DFT results

| Compound | Symmetry | Theory | Magnetic moment [μB/atom] |
|---|---|---|---|
| LaAuSn3 intermetallic | I4mm, tetragonal | r²SCAN | 0.0 |